## SnTaS2Se2 (space group P-1)
HSE06+D3(BJ) results
density of states within about 0.4 eV of the Fermi level: 0.261 states/eV per atom

## PdSeS (space group P3m1)
r²SCAN+D3(BJ) results
density of states within about 0.4 eV of the Fermi level: 0.329 states/eV per atom

## CuRh6Mg5 (space group C2/m), gold on the rhodium site (AuRh) (next to 2 Cu, 6 Mg and 6 Rh), substitution level 1/12
vdW-DF3-opt1 results
density of states within about 0.4 eV of the Fermi level: 0.777 states/eV per atom

## Pd13B2 (space group P-1)
HSE06 results
density of states within about 0.4 eV of the Fermi level: 0.582 states/eV per atom

## PtZr4Si (space group P4/mcc), neutral platinum-on-zirconium antisite defect (PtZr), 24 atoms per supercell
r²SCAN+rVV10+SOC results
density of states within about 0.4 eV of the Fermi level: 0.817 states/eV per atom

## Mo6SrPS7 (space group P1), mid pair
PBEsol results
remark: doubtful: the cells may differ in a second way, such as a distortion that only some of them made, so their differences needn't come from the stated change
density of states within about 0.4 eV of the Fermi level: 0.491 states/eV per atom

## Y3RhZn2 (space group P4/mmm), Pt substituting for Rh, 1 in 4
LDA results
density of states within about 0.4 eV of the Fermi level: 0.717 states/eV per atom

## MgNi2Sb (space group Fm-3m), Ge substituting for Sb, 1 in 8
PBEsol results
density of states within about 0.4 eV of the Fermi level: 0.462 states/eV per atom

## Pt4S4Se3Te (space group P3m1), Cr substituting for Pt (next to 6 Se), 1 in 12
mTASK results
density of states within about 0.4 eV of the Fermi level: 0.134 states/eV per atom
spin polarisation near the Fermi level: 9.70 %
net spin moment of the cell: 2.881 μB
largest spin moment on one atom: 3.475 μB

## Rh6ScP4 (space group P-6), platinum on the rhodium site (PtRh) (11-fold site), substitution level 1/18
optB88-vdW results
density of states within about 0.4 eV of the Fermi level: 0.454 states/eV per atom

## V2Ta2GeSi (space group P4mm), zirconium on the tantalum site (Zr_Ta) (next to 4 Ge and 1 Si), substitution level 1/8
rev-vdW-DF2 results
density of states within about 0.4 eV of the Fermi level: 0.540 states/eV per atom

## RhIr3La2Si4 (space group P-4m2)
LAK results
density of states within about 0.4 eV of the Fermi level: 0.358 states/eV per atom

## tantalum diselenide (TaSe2) (space group P-6m2)
BEEF-vdW results
density of states within about 0.4 eV of the Fermi level: 0.663 states/eV per atom

## Ni9Ge2As (space group P4/mmm), silicon on the germanium site (SiGe), substitution level 1/8
HSEsol results
remark: doubtful: the average over energy may be far from the value at the Fermi level itself, and can even change the other way
density of states within about 0.4 eV of the Fermi level: 0.302 states/eV per atom

## ordered Ta0.4375Nb0.5625 (space group Pm-3m), neutral niobium monovacancy (VNb) (next to 1 Nb and 7 Ta), 32 atoms per supercell
HSE06 results
density of states within about 0.4 eV of the Fermi level: 1.040 states/eV per atom

## Ru4VNb3 (space group P4/mmm), neutral niobium monovacancy (v_Nb) (12-fold site), 32 atoms per supercell
r2SCAN results
density of states within about 0.4 eV of the Fermi level: 0.860 states/eV per atom